DFT results

MS2 gives NbWC₂ (niobium tungsten carbide) (Imm2) (remark: doubtful: it includes the strain energy of another functional's geometry) a mixing energy relative to WC and NbC in the P6̄m2 structure of 9.923 meV per atom.
BEEF-vdW gives NbW₃C₄ (niobium tungsten carbide) (Fmm2) (remark: doubtful: it includes the strain energy of another functional's geometry) a mixing energy relative to WC and NbC in the P6̄m2 structure of 3.911 meV per atom.